We ran SCAN on HfZr2SSe5 [Cm, no. 8] (remark: doubtful: it includes the strain energy of another functional's geometry) and found that its energy relative to the composition-weighted average of Zr3SSe5 and Hf3SSe5 in their P31m forms is 0.315 meV/atom.